Calculated properties

r2SCAN+rVV10 gives the reaction Mg-O + HCl → Mg-Cl + H-O of one molecule with one Mg-O bond in amorphous MgSiO3 (at one 3.71 Å bond picked for a low transition state, with the attacked Mg bonded to 5 O, and the leaving O to 2 Si and 1 Mg at angles of 66°, 116° and 143° to the bond) (remark: this method missed its lab check on reaction energies; a learned potential made the glass; other bonds change too; the search is unsure in glasses with a metal; the molecule falls apart with no barrier; the attacked bond doesn't fully break; counted from a lower form of the glass) a reaction energy (from the free gas and the empty glass, negative if favourable) of -0.85 eV. RPBE//rev-vdW-DF2 gives Zr(C2H5)CpCl2 adsorbed on Al-terminated D023-ZrAl3(110) (remark: the same calculation in rev-vdW-DF2 missed its lab check; a bond is so stretched that an adsorbate may be little more than its pieces) a formation energy (against Zr(s), CH4(g), HCl(g) and H2(g)) of 4.22 eV. a mean-field microkinetic model on rev-vdW-DF2 (worse than guessing on published processes) predicts that thermal ALD of Cu on Cu(111) from Cu(hfac)(cod), then CH3CH2I, then H2 (doses: 10 Pa for 2 s then 100 Pa for 10 s then 100 Pa for 10 s, with 5 s purges, cod: 1,5-cyclooctadiene, hfac: hexafluoroacetylacetonate) (remark: this model missed its lab check; the precursor already loosens a ligand as it lands; the model has no sink for the precursor's carbon, so any that stays limits growth; no sign that the precursor is stable; the precursor may go on decomposing, so the real window may end far lower; the window has gaps) has a highest temperature of the ALD window (scanned from 50 to 400 °C) of 400 °C. rev-vdW-DF2 predicts that an ordered monolayer of the thiol C6H5F9S (R-SH → RS* + ½ H2, R = 1H,1H,2H,2H-perfluorohexyl) on bare Ta(110) (remark: this kind of calculation missed its lab check) has a packing density with the lowest energy per molecule (out of 2.61, 3.26 and 3.72) of 3.26 molecules/nm². r2SCAN+rVV10 gives polar orthorhombic (Pca21) HfO2 with La on 12.5% of the cation sites and compensating vacancies on 3.12% of the O sites ((001) film at +2% biaxial strain, one quasi-random Hf28La4O62 cell) (remark: not checked against measurements; the polar phase is strongly distorted) a lattice constant a of 5.374 Å, a lattice constant b of 5.196 Å and a lattice constant c of 5.081 Å. HSE06-D3(BJ)//r2SCAN+rVV10 predicts that the reaction Ge2H6(g) → Ge2H5* + H* (dissociative adsorption) at the two atoms of the upper terrace's last dimer (bare Si and bare Si) on clean Si(001)-2×1 with rebonded SB steps (4.73 nm² cell) (remark: not checked against measurements; the steps were kept buckled, though a level form with spins is lower in some methods) has an adsorption energy before reaction (negative if bound) of -0.97 eV and a reaction energy (from the separated reactants to the product) of -2.63 eV. r2SCAN with semicore states predicts that an In atom (bonded to 6 O at 2.03 to 2.47 Å) in amorphous mixed oxide of indium, gallium and zinc in the atomic proportions 5:1:3 (defect-free, melt-quenched sample 6) (remark: such values missed their lab check, which had only other elements; a learned potential made the glass) has a quadrupole coupling C_Q of ¹¹⁵In of -272 MHz. r2SCAN+rVV10//rev-vdW-DF2 predicts that Ru(C2H5)Cp(CO)2 adsorbed on Ru(0001) precovered with 7.5 CO per nm² (surface cell area 1.59 nm²) (remark: the same calculation in rev-vdW-DF2 missed its lab check on clean surfaces) has an adsorption energy (negative if bound) of -2.93 eV and a change in adsorption energy from the clean surface (positive if weaker) of 0.39 eV. r2SCAN with HSE06 band edges predicts that interstitial Ru in GaAl3P4 [P-43m] (an ordered alloy) (remark: a lower state may be missing; less sure for a partly filled d or f shell; a charge may not be stable) has a transition level above valence band (0/-2) of 2.06 eV and a transition level below conduction band (0/-2) of 0.25 eV. DFT-r2SCAN gives boron-doped β-Ga$_{2}$O$_{3}$ (C2/m) at a doping level of 6.3×10²⁰ cm⁻³ (1.67% of the gallium sites) (periodically repeated neutral dopants, site with 4 O neighbors and point symmetry m, r2SCAN lattice constants of the pristine host, no SOC) (remark: not checked against measurements; another form is close in energy, and other methods may prefer it) a band velocity relative to the undoped band's (corrected for the array's band folding, conduction band, at the level that one electron per dopant would reach) of 0.99, a spectral weight kept by the unfolded band (conduction band, at the level that one electron per dopant would reach) of 98 %, a share of the band on B (conduction band, at the level that one electron per dopant would reach) of 0.2 % and a share of the band on the replaced atom before doping (conduction band, at the level that one electron per dopant would reach) of 0.8 %. HISS predicts that an oxygen vacancy close to the interface between amorphous SiO$_{2}$ and ($\bar{2}$01) β-Ga$_{2}$O$_{3}$ (3.7 Å into the β-Ga$_{2}$O$_{3}$ layer from interface 1, site with 3 gallium neighbours) (remark: one site in one model; a metastable level in HSE06; not converged with the cell's size; the same calculation in HSE06 missed its lab check) has a transition level above valence band of β-Ga2O3 (+1/0) of 3.02 eV. transition-state theory on ωB97M-V//r2SCAN+rVV10 gives the reaction SiH3CH3(g) + H* → SiH2CH3* + H2(g) (exchange with a surface group; the two bonds swap partners) at a surface Ge atom on H-covered Ge(111) (1.25 nm² cell) (remark: not checked against measurements) a log10 of the rate of crossing the barrier in s⁻¹ (from the gas at 1 Torr, per free site, 300 °C) of -18.5, a log10 of the rate of crossing the barrier in s⁻¹ (from the gas at 1 Torr, per free site, 400 °C) of -15.3, a log10 of the rate of crossing the barrier in s⁻¹ (from the gas at 1 Torr, per free site, 500 °C) of -13.0, a log10 of the rate constant of crossing the barrier in s⁻¹ (from the adsorbed state, 300 °C) of -10.5, a log10 of the rate constant of crossing the barrier in s⁻¹ (from the adsorbed state, 400 °C) of -7.2 and a log10 of the rate constant of crossing the barrier in s⁻¹ (from the adsorbed state, 500 °C) of -4.7. PBEsol on HSE06 geometries gives F on O's site next to Hf on Zr's site in monoclinic ZrO2 [P21/c] (charge 0, spin 1/2, on the O site with 3 Zr at a mean 2.09 Å, about C1 symmetry, nucleus: Zr with 7 O at 2.04 to 2.28 Å, 3.37 Å from the atom with the most spin) (remark: not checked against measurements) a quadrupole coupling eQVzz/h of ⁹¹Zr of -20.1 MHz. HSE06 (partly with r2SCAN force constants) + T-matrix predicts that Br on O's site in β-Ga2O3 [C2/m] (threefold (two octahedral Ga neighbors) O site, charge +1) (remark: not checked against measurements; the defect's scattering is probably a little low; a charged defect's resonance can depend on the cell's size) has a lowest resonant phonon-scattering frequency (sharp or broad, from the scattering phase shifts) of 2.6 THz. TASK predicts that Mg on Hf's site near the interface of monoclinic HfO2(001) on amorphous SiO2 (1.2 Å into monoclinic HfO$_{2}$ from interface 2, site bonded to 7 O) (remark: one site in one model; a metastable level in HSE06; involves a charge at which the stack's own anions bond to each other; the same calculation in HSE06 missed its lab check) has a transition level above valence band of monoclinic HfO2 (+2/+1) of 0.73 eV and a transition level above valence band of monoclinic HfO2 (+1/0) of 0.42 eV. transition-state theory on r2SCAN+rVV10 with rev-vdW-DF2's prefactor predicts that an isolated V adatom on clean Ta-terminated θ-TaN(0001) (remark: this method missed its lab check on barriers; the slab's magnetism may be an artefact; only a scale, as the barrier is under 3 kT) has a rate per path of hopping in the easiest direction (400 °C) of 1.8e+11 s⁻¹. r2SCAN on HSE06 geometries gives the $\mathrm{Be_{Al}}$ defect in α-Al$_{2}$O$_{3}$ [R$\bar{3}$c, no. 167] (charge +1, spin 1, about C1 symmetry, nucleus: O with 4 Al at 1.88 to 2.02 Å, 2.45 Å from the atom with the most spin) (remark: in a test radical the isotropic part was over 25% off the all-electron value) an isotropic ¹⁷O hyperfine coupling a of -14.7 MHz and an axial ¹⁷O hyperfine coupling b (A∥ = a + 2b) of -14.2 MHz. DD-PBE0 on HSE06 geometries gives the ($\mathrm{Ti_{Hf}}$ + $\mathrm{Al_{Hf}}$) complex in ferroelectric orthorhombic HfO$_{2}$ (charge 0, spin 1/2, about C1 symmetry, nucleus: Hf with 7 O at 2.05 to 2.29 Å, 3.57 Å from the atom with the most spin) (remark: a lower, rearranged state exists; the electron may be partly the host's own; the isotropic part lacks core polarization) an isotropic ¹⁷⁷Hf hyperfine coupling a of -7.67 MHz and an axial ¹⁷⁷Hf hyperfine coupling b (A∥ = a + 2b) of 0.36 MHz. HSE06 on r2SCAN geometries predicts that 4H-SiC:Se (P63mc, 1.56% of C sites, [Se] = 7.6×10²⁰ cm⁻³) (ordered neutral dopants, h site next to 4 Si, undoped-host r2SCAN lattice, site symmetry Cs, no SOC) (remark: not checked against measurements; another form is close in energy, and other methods may prefer it) has a shift of the valence band edge on doping (aligned at the host's cores) of 0.001 eV, a spectral weight kept by the valence band edge of 94 %, a share of the valence band edge on Se of 3.3 %, a shift of the conduction band edge on doping (aligned at the host's cores) of -0.040 eV, a spectral weight kept by the conduction band edge of 75 % and a share of the conduction band edge on Se of 1.5 %. r2SCAN+rVV10 predicts that the reaction La-O + H2 → La-H + H-O of one molecule with one La-O bond in amorphous LaAlO3 (at one 2.4 Å bond picked for a low transition state, with the attacked La bonded to 7 O, and the leaving O to 1 Al and 2 La at angles of 102° and 125° to the bond, in the product) (remark: a learned potential made the glass; other bonds change too) has a Bader charge of the attacked La of 2.15 e, a Bader charge of the leaving O of -1.46 e, a Bader charge of the molecule's attacking H of -0.59 e and a Bader charge of the transferred H of 0.57 e. ωB97X-D3(BJ) predicts that the bimolecular oxidative-addition reaction between RhCl3(g) and CH4(g) producing RhH(CH3)Cl3(g) (remark: a ground state's spin is unsure) has an activation entropy at 298 K and 1 bar (from separated reactants, triplet path) of -123.2 J/(mol K) and a zero-point contribution to the activation enthalpy (from separated reactants, triplet path) of -2.0 kJ/mol. transition-state theory with Eckart tunneling on PW6B95-D3(BJ)//ωB97X-D3(BJ) predicts that the gas-phase protolysis ReCl5 + CH3CH(CH3)OH → Re(CH3CH(CH3)O)Cl4 + HCl (remark: the same calculation in ωB97M-V missed its lab check on rates; strong spin-orbit coupling is left out) has a log10 of the rate constant in cm³ molecule⁻¹ s⁻¹ (100 °C, high-pressure limit) of -15.3, a log10 of the rate constant in cm³ molecule⁻¹ s⁻¹ (200 °C, high-pressure limit) of -15.3, a log10 of the rate constant in cm³ molecule⁻¹ s⁻¹ (300 °C, high-pressure limit) of -15.3 and a log10 of the rate constant in cm³ molecule⁻¹ s⁻¹ (400 °C, high-pressure limit) of -15.2. transition-state theory on HSE06-D3(BJ)//r2SCAN+rVV10 with a ωB97M-V cluster correction gives the reaction N-H* + Ge(OEt)4 → N-Ge(OEt)3* + EtOH (first ligand exchange) on β-Si3N4(0001) with 6.0 NH2 and 6.0 NH per nm² (1.50 nm² cell) (remark: r2SCAN+rVV10 missed its lab check on barriers) a log10 of the rate constant of crossing the barrier in s⁻¹ (from the adsorbed state, 100 °C) of 5.2, a log10 of the rate constant of crossing the barrier in s⁻¹ (from the adsorbed state, 200 °C) of 6.9, a log10 of the rate constant of crossing the barrier in s⁻¹ (from the adsorbed state, 300 °C) of 7.9 and a log10 of the rate constant of crossing the barrier in s⁻¹ (from the adsorbed state, 400 °C) of 8.7. harmonic transition-state theory on r2SCAN+rVV10//rev-vdW-DF2 predicts that the reaction ScCp3* → ScCp2* + (Cp)* on Sc/Si-terminated ScSi(010) (axes c < a < b) (remark: the same calculation in rev-vdW-DF2 missed its lab check on barriers; only an estimate, as no saddle converged) has a log10 of the backward rate constant in s⁻¹ (300 °C, per site at unit coverages) of 2.6 and a log10 of the reaction probability per collision from the gas (300 °C) of 0.0. PBEsol on rescaled r2SCAN geometries gives (100) cleavage with Rh replacing Mo atoms at the fracture plane in Mo [Im$\bar{3}$m, no. 229] (2.52 Rh atoms/nm² (1 per 4 primitive surface cells), charge-neutral supercell, cleaved between atomic layers 1.58 Å apart) (remark: not checked against measurements; may be of another magnetic state) a relaxed work of separation (both faces together) of 6.32 J/m². transition-state theory with Eckart tunneling on ωB97M-V//ωB97X-D3(BJ) predicts that the gas-phase formation of Rh(CH$_{3}$)$_{2}$F$_{4}$ and Al(CH$_{3}$)$_{2}$F from Rh(CH$_{3}$)F$_{5}$ and Al(CH$_{3}$)$_{3}$ via ligand exchange (remark: not checked against measurements; in ωB97M-V at 300 °C it's limited by collisions, so only an upper bound; a species has a lower, rearranged form; needs a change of spin, so may be far slower; a far lower saddle may exist; overstated, as the saddle lies below the reactants; the pair may be trapped as a complex; a path in another spin may be far faster; a species is a high-lying quartet, not what would really form) has a log10 of the reaction probability per collision (100 °C, quartet path, high-pressure limit) of 0.0, a log10 of the reaction probability per collision (200 °C, quartet path, high-pressure limit) of 0.0, a log10 of the reaction probability per collision (300 °C, quartet path, high-pressure limit) of 0.0 and a log10 of the reaction probability per collision (400 °C, quartet path, high-pressure limit) of 0.0. DFT-PBEsol gives a 3-atom Co cluster on bare AlN(10-10) (lowest form found, unreacted with the surface) (remark: the same calculation in r2SCAN+rVV10 missed its lab check) a binding energy per atom against isolated adatoms (positive if bound) of 0.81 eV, an energy to detach one atom as an isolated adatom of 1.79 eV, an energy per atom relative to the bulk metal of 1.69 eV and a binding energy per atom against free atoms (positive if bound) of 4.13 eV. B3LYP-D4/C-PCM gives the second intermediate in the OH⁻-mediated aqueous cleavage of the Si-Si bond of the silicon model cluster Si(SiH$_{3}$)(OH)$_{2}$-SiH$_{3}$ (4 further explicit waters, etchant at 1 mol/L, associative path; at this point: with the bond broken and a new group on the center) a Si-Si distance (bond to the leaving group) of 4.239 Å. DFT-r2SCAN predicts that an In atom (bonded to 5 O; to 6 O without the defect; 2.58 Å from the defect) at interstitial H (charge +1; as a hydroxyl; nearest metals Ga at 2.4 Å, In at 2.6 Å, In at 2.8 Å, In at 2.9 Å and Zn at 3.2 Å) in amorphous mixed oxide of indium, gallium and zinc in the atomic proportions 10:1:1 (remark: not checked against measurements; a learned potential made the glass; includes a lasting rearrangement of the glass; without the cell's charged background, about 0.2 eV higher per unit of positive charge; with the core hole its sign may differ) has an initial-state In 1s binding-energy shift (relative to its element's mean in the defect-free film) of -0.46 eV and an initial-state In 1s binding-energy shift (relative to the same atom without the defect) of -0.21 eV. HISS gives a vacant oxygen site near the boundary between the Al$_{2}$O$_{3}$ overlayer and gallium-terminated GaAs(001) (0.1 Å into the amorphous Al2O3 from interface 1, the upper cation-terminated (001) face of GaAs against Al2O3) (remark: one site in one model; one charge is only metastable; the same calculation in HSE06 missed its lab check) a transition level above valence band of GaAs (-1/-2) of 1.68 eV. harmonic transition-state theory on RPBE//rev-vdW-DF2 gives the reaction SiH3CH3* → CH3* + SiH3* on Ru/Si-terminated CsCl-type RuSi(110) precovered with 7.2 Cl per nm² (surface cell area 0.97 nm²) (remark: the surface itself rearranges; the layer rearranges into a higher form than its reference, and a lower one may exist; the barrier may be too high, as the path starts above the reactants' lowest state) a log10 of the backward rate constant in s⁻¹ (300 °C, per site at unit coverages) of 2.7. LAK on r2SCAN geometries gives a Zn atom (bonded to 4 O; 3.99 Å from the defect) at an O vacancy (charge +2; the missing O was bonded to 1 Ga and 2 Zn; nearest metals Zn at 1.8 Å, Zn at 1.8 Å, Ga at 2.9 Å, Zn at 3.1 Å and Zn at 3.5 Å) in non-crystalline Ga-Zn oxide of metal composition Ga:Zn = 1:5 (remark: such values missed their lab check; a learned potential made the glass) a quadrupole coupling C_Q of ⁶⁷Zn of -26.4 MHz.